Simulation summary

crystal & symmetry & case & method & remark & result \\
\hline
interstitial H in amorphous InGaZnO4 of low density (4.75 g/cm³) & - & charge 0, with H bonded to Zn at 1.65 Å, In at 2.08 Å, and 2.48 Å from the nearest O & r2SCAN & a learned potential made the glass & Bader charge of H -0.25 e \\
gas-phase dissociation SnH3(vinyl)⁻ → SnH3 + C2H3⁻ & - & - & ωB97M-V//ωB97X-D3(BJ) & not checked against measurements; the ion is at best metastable & dissociation energy at 0 K 2.01 eV \\
α-cristobalite SiO$_{2}$(101) surface with a single-silanol density of 4.9 nm⁻² & - & reaction O-H* + SiH2I2 → O-SiH2I* + HI (first ligand exchange), A = 1.63 nm² per surface cell & r2SCAN+rVV10 & - & Bader charge of the reacting O atom at the transition state -1.55 e; Bader charge of the reacting H atom at the transition state 0.66 e; Bader charge of the reacting Si atom at the transition state 2.61 e; Bader charge of the reacting I atom at the transition state -0.58 e \\
Si & Fd-3m & Ge on Si's site at the Frank partial of interstitial type, Burgers vector 1/3⟨111⟩, line along ⟨110⟩, fault plane (111), core structure: 5/7 ring, with every atom fourfold, one defect per 15.4 Å of line & r2SCAN & this method missed its lab check & binding energy to the dislocation (positive if they attract, charge 0) 0.13 eV \\
metallic silver (Ag) & Fm-3m & self-supporting film (orientation (110), thickness 3.05 nm), 21 monolayers & r2SCAN & this method missed its lab check on elements' work functions & work function 4.11 eV \\
gaseous C5F12 & - & name: perfluoropentane & B2GP-PLYP-D3(BJ)//ωB97X-D3(BJ) & not checked against measurements & adiabatic electron affinity (the anion is much stretched) 0.17 eV; anion vertical detachment energy (the anion is much stretched) 3.15 eV \\
reaction TiCl4* + Si* → TiCl3* + SiCl* on Si-terminated C49-TiSi2(021) (axes a < c < b) & - & - & rev-vdW-DF2 & this method puts whole depositions too far uphill; the surface itself rearranges & reaction energy (each species adsorbed separately) -1.22 eV \\
an O vacancy in amorphous In-Ga-Zn oxide (In:Ga:Zn = 2:3:1) & - & 174-atom sample no. 3 & HSE06 & a learned potential made the glass; not checked against measurements; the RPA puts such levels lower in energy & transition level below conduction band (+2/0, between each charge's most stable site) -0.07 eV \\
a parallel bilayer of SnS2 on H-MoTe2 midway between AbA BcA and AbA CaB stacking & - & sites lettered from the bottom, anions in capitals, strained to a common lattice & optB86b-vdW & not checked against measurements; rough, as the gap is nearly or fully closed & electrostatic potential step (vacuum above minus below) -195.5 mV \\
Ta(CH$_{3}$O)$_{3}$(NH)* on the N-terminated ε-TaN(10-11) surface & - & - & rev-vdW-DF2 & this method missed its lab check & formation energy (against Ta(s), CH4(g), H2O(g), NH3(g) and H2(g)) -3.49 eV \\
asymmetric Σ75 boundary between bcc Mo grains with (3 -4 0) and (2 -11 10) boundary planes, misorientation 52.2°, with an interstitial O atom & - & number 27 of 142 candidate sites, most stable first, ranked by a machine-learned force field, solute areal density 0.67 nm⁻² & PBEsol + Landauer transport & the same calculation in r2SCAN missed its lab check on pure metals' clean boundaries; the solute changed the boundary's structure & specific resistance added to the clean boundary's 0.053 fΩ m²; specific resistance 0.959 fΩ m²; mean electron reflection probability (incident from the (3 -4 0) grain) 54.2 %; mean electron reflection probability (incident from the (2 -11 10) grain) 53.5 %; Landauer conductance per area 0.5614 ×10¹⁵ S/m² \\
gaseous MoCl4(NEt2)⁺ & - & singlet, cation of: tetrachloro(diethylamido)molybdenum & ωB97X-D3(BJ) & the ion is at best metastable & zero-point energy 3.985 eV \\